Computed values

Within r²SCAN on r²SCAN+rVV10 geometries, a C atom (bonded to 3 C and Ru) of intact adsorbed Ru(EtCp)2 on clean Cu(100) (at a coverage of 0.99/nm²) (remark: partly dissociated, with a bond stretched by over 18%) is found to have a ground-state Bader charge of C of -0.14 e, a final-state partial charge on C from Bader analysis, including the charge of the core hole of -1.19 e and an extra electrons in the adsorbate's Bader volumes with the core hole relative to the ground state (overestimate of charge transfer) of 0.86.